Task: estimate the ωB97M-V/SMD//B3LYP-D4 result for the second transition state in the aqueous cleavage of the W-N bond of WO2(OH)-NHWO2OH (a cluster model of the oxidised surface of a nitride of W) by HF with H3O⁺ (3 further explicit waters, etchant at 1 mol/L, its parts already together, a path on which the metal first binds the new group; at this point: W-N breaks).
Answer: Wiberg bond index (WBI) for the W-N bond to the departing group 0.07, charge of the central W in Knizia's intrinsic atomic orbital scheme 2.11 e and partial charge on the leaving nitrogen from intrinsic atomic orbital analysis -0.88 e